DFT results

H-terminated Si(111) (one H per top Si atom) with 5.2 HCl per nm² adsorbed, 1.15 nm² cell by r²SCAN+rVV10 (remark: a rebuilt layer, which a real surface needn't reach; from a provisional projection) => average Cl–Si ICOHP of added Cl bonded to 1 Si -7.15 eV, ICOBI-derived mean bond order of Cl–Si bonds formed by added Cl having 1 Si in the first coordination shell 0.89